DFT results

PBE+D3(BJ) gives W<sub>2</sub>Se<sub>3</sub>Te (Imm2) (-3.6% biaxial strain in the (010) plane) a m<sub>h</sub>* (harmonic average over directions) of 0.869 mₑ, an energy relative to the unstrained structure of 39.21 meV/atom and a mean in-plane stress (negative in compression) of -8.775 GPa. DFT (r2SCAN) gives Mg<sub>4</sub>HfSnO<sub>8</sub> (C2/m) (remark: doubtful) a m<sub>h</sub>* (harmonic average over directions) of 2.162 mₑ. DFT (PBE) predicts that ScInN<sub>2</sub> (P4/mmm) (+1.5% uniaxial strain along [001]) has a m<sub>h</sub>* (harmonic average over directions) of 0.528 mₑ, an energy relative to the unstrained structure of 1.601 meV/atom and a stress along the uniaxial loading direction (positive for tension) of 2.873 GPa. DFT-LDA gives Ga<sub>2</sub>PBr (P-6m2) a m<sub>h</sub>* (harmonic average over directions) of 0.802 mₑ. DFT (PBEsol) predicts that SrHfTa2O8 (Cm) (+0.75% biaxial strain in the (001) plane) (remark: doubtful) has a m<sub>h</sub>* (harmonic average over directions) of 2.977 mₑ. DFT (PBE) predicts that HfGeSi2O8 (I-4m2) (on the lattice of HfSnSi2O8) has a m<sub>h</sub>* (harmonic average over directions) of 2.590 mₑ. DFT (PBEsol) gives Lu<sub>2</sub>GaAlO<sub>6</sub> (R3) a m<sub>h</sub>* (harmonic average over directions) of 2.422 mₑ, a Voigt–Reuss–Hill shear modulus of 84.83 GPa, a Young's modulus (Voigt–Reuss–Hill average) of 216.6 GPa, a C<sub>11</sub> of 346.7 GPa and a C<sub>12</sub> of 170.2 GPa. PW91 gives Ta<sub>2</sub>O<sub>5</sub> (tantalum pentoxide) (Cmmm) (-1.5% uniaxial strain along [100]) a m<sub>h</sub>* (harmonic average over directions) of 2.194 mₑ. DFT (r2SCAN) gives In<sub>2</sub>GeSiO<sub>7</sub> (Cm) (-1% biaxial strain in the (010) plane) (remark: doubtful) a m<sub>h</sub>* (harmonic average over directions) of 2.052 mₑ. DFT (PBEsol) gives Y<sub>5</sub>InN<sub>6</sub> (C2/m) a m<sub>h</sub>* (harmonic average over directions) of 0.450 mₑ. DFT (PBE) predicts that SnSi<sub>3</sub>C<sub>4</sub> (Amm2) (+1.6% uniaxial strain along [100]) has a m<sub>h</sub>* (harmonic average over directions) of 0.455 mₑ. DFT (PBE) gives BaCaOSe (P4/mmm) (remark: doubtful) a m<sub>h</sub>* (harmonic average over directions) of 1.116 mₑ.